Calculated properties

r2SCAN run on copper(I) nitride (Cu3N) (Pm-3m), (001)-plane biaxial strain: +2.25% finished: lowest optical phonon at the zone centre (negative if imaginary) = 89.24 cm⁻¹
LDA run on SrCaAuAs (F-43m) finished: lowest optical phonon at the zone centre (negative if imaginary) = 66.61 cm⁻¹
PBEsol run on LiSr2NTe (P4/mmm) finished: lowest optical phonon at the zone centre (negative if imaginary) = 79.94 cm⁻¹
rVV10 run on rhombohedral selenium (R-3) finished: lowest optical phonon at the zone centre (negative if imaginary) = 79.86 cm⁻¹
HSE06 run on SbGa3P2As2 (P3m1), pressure: 4 GPa finished: lowest optical phonon at the zone centre (negative if imaginary) = -35.25 cm⁻¹
PBEsol run on YInS2 (R-3m) finished: lowest optical phonon at the zone centre (negative if imaginary) = 50.11 cm⁻¹, mean electronic relative permittivity = 8.894, long-wavelength refractive index (mean over directions) = 2.982
PBEsol run on La2Al2O2Se3S (Pmc21) finished: lowest optical phonon at the zone centre (negative if imaginary) = 65.41 cm⁻¹, mean electronic relative permittivity = 7.743, long-wavelength refractive index (mean over directions) = 2.783
PBEsol run on ScGe2 (Cmcm), +1.2% uniaxial strain along [001] finished: lowest optical phonon at the zone centre (negative if imaginary) = 86.93 cm⁻¹
r2SCAN run on wolframite-type nickel molybdate (P2/c), (001)-plane biaxial strain: -2% (remark: not the ground state) finished: lowest optical phonon at the zone centre (negative if imaginary) = 107.3 cm⁻¹
PBEsol run on CuCdAlSe3 (Cm) finished: lowest optical phonon at the zone centre (negative if imaginary) = 45.36 cm⁻¹, mean lattice thermal conductivity at 300 K = 4.877 W/(m K), mean lattice thermal conductivity at 300 K with a single isotope of each element = 4.927 W/(m K)
HSE06 run on CaPdNiP2 (I-4m2) finished: lowest optical phonon at the zone centre (negative if imaginary) = 106.6 cm⁻¹
r2SCAN run on CuHg2InSe4 (I-4) finished: lowest optical phonon at the zone centre (negative if imaginary) = 27.81 cm⁻¹
r2SCAN run on Nb3Ni2 (I4/mmm) finished: lowest optical phonon at the zone centre (negative if imaginary) = 98.03 cm⁻¹
PET-MAD-S 1.6 (machine-learned potential) run on VW2N3 (Cm) finished: lowest optical phonon at the zone centre (negative if imaginary) = 141.0 cm⁻¹
PBEsol run on WMo2 (P-1), -1.5% biaxial strain in the (010) plane finished: lowest optical phonon at the zone centre (negative if imaginary) = 125.9 cm⁻¹
r2SCAN run on CaPtPb2O6 (Cmmm), +4.5% uniaxial strain along [100] finished: lowest optical phonon at the zone centre (negative if imaginary) = 52.60 cm⁻¹
HSE06 run on AgMn2GaTe4 (I-42m), on the lattice of AgMn2InTe4 finished: lowest optical phonon at the zone centre (negative if imaginary) = 43.14 cm⁻¹
PET-OMat-S (machine-learned potential) run on VRh3Ga2 (P4/mmm) finished: lowest optical phonon at the zone centre (negative if imaginary) = 84.83 cm⁻¹
MACE-MPA-0 (machine-learned potential) run on TiWCoCu (Pmmm), under uniaxial strain of +2% in the [001] direction finished: lowest optical phonon at the zone centre (negative if imaginary) = 89.59 cm⁻¹
LDA run on Cd2HgS2Te (I-4m2) finished: lowest optical phonon at the zone centre (negative if imaginary) = 34.66 cm⁻¹
PBEsol run on BaLaZn3In (P3m1) finished: lowest optical phonon at the zone centre (negative if imaginary) = 44.15 cm⁻¹
PET-OMAD-S (machine-learned potential) run on MgZnHg2S4 (I-42m), lattice parameters set to MgCdHg2S4 values finished: lowest optical phonon at the zone centre (negative if imaginary) = 34.50 cm⁻¹
r2SCAN run on LaPdP (I41md) finished: lowest optical phonon at the zone centre (negative if imaginary) = 69.95 cm⁻¹
SevenNet-l3i5 (machine-learned potential) run on ScSbNi2O6 (R3) (remark: not the ground state) finished: lowest optical phonon at the zone centre (negative if imaginary) = 154.5 cm⁻¹